MgZnNBr (R3m), at 1 GPa
functional: MACE-MPA-0+D3(BJ) (machine-learned potential)
volume per atom: 14.3 Å³ per atom

CoCu2Ni (Pmm2), +1% strain applied along the [100] axis
functional: PBE
magnetic moment per atom: 0.51 Bohr magnetons per atom

BaHg (Pm-3m), (001) plane strained biaxially by +1%
functional: PBE+D4
volume per atom: 36.1 Å³ per atom

Ga2Se4Zn, 2D sheet
functional: r2SCAN
electron affinity: 4.14 eV